Computed values

Formula  Symmetry  System  Theory  Remark  Result
Ca5Sb3F  I4/mcm  electrons  r2SCAN with spin–orbit coupling  The undoped crystal's own electrons and holes change the coefficient by 10 μV/K or more up to 10¹⁸ per cm³ at 600 K and up to 10¹⁹ at 900 K, and the second set's often at heavier doping and lower temperature too. Those values hang on the gap, and on giving electrons and holes the same relaxation time. r2SCAN usually makes a gap too narrow. HSE06 gives these bands a gap of 0.81 eV  highest power factor normalised by the relaxation time at 300 K 11 ×10¹⁰ W/(m K² s); highest power factor normalised by the relaxation time at 600 K 29 ×10¹⁰ W/(m K² s); highest power factor normalised by the relaxation time at 900 K 43 ×10¹⁰ W/(m K² s)
RuNdAsO  P4/nmm, #129  -  r2SCAN  -  mean atomic volume 17.5 A^3/atom
AlBiCa$_{2}$O$_{6}$  P2$_{1}$/c, #14  temp. 600 K  r2SCAN  -  force from third-order IFCs as % of that from second-order IFCs at classical thermal displacements 22; Γ$_{4ph}$ as a percentage of Γ$_{total}$ for heat-carrying phonons 14; coherences' conductivity κ$_{C}$ as a percentage of total lattice thermal conductivity 29
Mo$_{2}$WSe$_{6}$  P3m1, #156  holes  HSE06 with spin–orbit coupling  -  300 K Seebeck coefficient when doped to 1e+18 carriers per cubic centimeter 416 μV/K; 300 K Seebeck coefficient when doped to 1e+19 carriers per cubic centimeter 220 μV/K; 300 K Seebeck coefficient when doped to 1e+20 carriers per cubic centimeter 73 μV/K; 300 K Seebeck coefficient when doped to 1e+21 carriers per cubic centimeter 37 μV/K
defect chalcopyrite cadmium gallium selenide  -  -  r2SCAN+rVV10 and r2SCAN  -  elastic constant C$_{16}$ -1.2 GPa
BeGeN2  I-42d  at 600 K  r2SCAN  -  lattice thermal conductivity (k$_{L}$) 31 W/(m·K); lattice contribution to thermal conductivity in the isotopically pure limit 33 W/(m·K); phonon thermal conductivity κ$_{ph}$ in grains of size 100 nm 17 W/(m·K); lattice thermal diffusivity 7.9 mm²/s; isochoric heat capacity Cv 3.86 MJ/(m³ K); mode-heat-capacity-weighted average anharmonic linewidth as a percentage of frequency 0.69
Mo$_{2}$ZnO$_{7}$  P2$_{1}$, #4  -  r2SCAN  -  n$_{b}$ 1.839; n for E ∥ (θ = 74° from z, φ = 180° from x) 1.884; n for E ∥ (θ = 16° from z, φ = 0° from x) 1.938
SrAg2SiSe3S  P1  -  r2SCAN and r2SCAN+rVV10  -  highest polar LO phonon frequency 519 cm^-1
tetragonal copper(I) sulfide  -  electrons  r2SCAN with spin–orbit coupling  The undoped crystal's own electrons and holes change the coefficient by 10 μV/K or more up to 10¹⁸ per cm³ at 900 K, and the second set's often at heavier doping and lower temperature too. Those values hang on the gap, and on giving electrons and holes the same relaxation time. r2SCAN usually makes a gap too narrow. HSE06 gives these bands a gap of 1.73 eV  900 K Seebeck coefficient when doped to 1e+18 carriers per cubic centimeter -445 μV/K; 900 K Seebeck coefficient when doped to 1e+19 carriers per cubic centimeter -319 μV/K; 900 K Seebeck coefficient when doped to 1e+20 carriers per cubic centimeter -172 μV/K; 900 K Seebeck coefficient when doped to 1e+21 carriers per cubic centimeter -110 μV/K
tetragonal Ru2Si3  P-4c2  -  r2SCAN with spin–orbit coupling  The undoped crystal's own electrons and holes change the coefficient by 10 μV/K or more up to 10¹⁸ per cm³ at 600 K and up to 10¹⁹ at 900 K, and the second set's often at heavier doping and lower temperature too. Those values hang on the gap, and on giving electrons and holes the same relaxation time. HSE06 gives these bands a gap of 0.87 eV  intrinsic carrier concentration at 300 K 9.6e+14 cm⁻³; intrinsic carrier concentration at 600 K 4.4e+17 cm⁻³; intrinsic carrier concentration at 900 K 5.1e+18 cm⁻³
Sr2Ir(OH)8  P21/c  -  HSE06  -  high-frequency relative permittivity 3.02; real part of the refractive index 1.74; optical anisotropy Δn 0.030; R (below E$_{g}$) 0.073; electronic dipole polarizability 17.4 Å³ per formula unit
ZnGaCrO4  Imma  at 300 K  r2SCAN+U  -  single-grain lattice thermal conductivity κ$_{l}$ (a axis, 100 nm grain) 11 W/(m·K); lattice thermal conductivity along the b axis within a single 100 nm grain 11 W/(m·K); c-axis κ$_{ph}$ within one 100 nm crystallite 10 W/(m·K)
Ca3Ni3Si2  Pnma  -  PBEsol  -  ω$_{p}$ (E ∥ a) 2.1 eV; plasma frequency along the b axis 3.3 eV; ħω_p,c 1.3 eV
MgCu$_{2}$SiTeSe$_{3}$  Cm, #8  -  r2SCAN with spin–orbit coupling  The undoped crystal's own electrons and holes change the coefficient by 10 μV/K or more up to 10¹⁸ per cm³ at 900 K, and the second set's often at heavier doping and lower temperature too. Those values hang on the gap, and on giving electrons and holes the same relaxation time. r2SCAN usually makes a gap too narrow. HSE06 gives these bands a gap of 1.70 eV  intrinsic S at T = 600 K (DOS scattering model) -898 μV/K; intrinsic S at T = 900 K (DOS scattering model) -589 μV/K
PdZnMgO$_{4}$  Imma, #74  temp. 600 K  r2SCAN  -  ω at 50% κ$_{ph}$ accumulation (100 nm grains) 92 cm^-1; ω at 90% κ$_{ph}$ accumulation (100 nm grains) 282 cm^-1
BaNb$_{2}$O$_{11}$As$_{2}$  R$\bar{3}$m, #166  holes  r2SCAN with spin–orbit coupling  -  highest power factor normalised by the relaxation time at 300 K 16 ×10¹⁰ W/(m K² s); highest power factor normalised by the relaxation time at 600 K 16 ×10¹⁰ W/(m K² s); highest power factor normalised by the relaxation time at 900 K 18 ×10¹⁰ W/(m K² s)